DFT results

Crystal & Case & Functional & Remark & Principal ¹⁷O hyperfine value (smallest in size) [MHz] & Principal ¹⁷O hyperfine value (middle in size) [MHz] & Principal ¹⁷O hyperfine value (largest in size) [MHz] & Core-polarization part of the isotropic ¹⁷O hyperfine coupling [MHz] \\
\hline
theta-alumina & N incorporated on the O sublattice paired with an Al vacancy, charge -3, spin 1/2, on the Al site with 4 O at a mean 1.77 Å and the O site with 3 Al at a mean 1.83 Å, about Cs symmetry, nucleus: O with 4 Al at 1.78 to 2.06 Å, 2.56 Å from the atom with the most spin & HSE06 & - & -9.00 & -9.06 & -19.2 & 2.16 \\
monoclinic zirconia & Ni incorporated on the Zr sublattice, charge 0, spin 1, about C1 symmetry, nucleus: O with 1 Ni at 1.87 Å and 2 Zr at 2.06 to 2.14 Å, 1.87 Å from the atom with the most spin & HSE06 & a lower, rearranged state exists & 2.58 & -5.44 & -7.67 & -2.19 \\